Calculated properties

When the reaction RhO(EtCp)* → RhO* + (EtCp)* on Rh(211) is calculated with harmonic transition-state theory on optB88-vdW//rev-vdW-DF2 (remark: the same calculation in rev-vdW-DF2 missed its lab check on barriers; a bond is so stretched that an adsorbate may be little more than its pieces; the saddle has no imaginary mode on a rigid slab; the barrier may be far too high, as the path may not begin at the reactant's lowest pose), the log10 of the forward rate constant in s⁻¹ (200 °C) is 9.4, the log10 of the forward rate constant in s⁻¹ (300 °C) is 10.0 and the log10 of the forward rate constant in s⁻¹ (400 °C) is 10.4.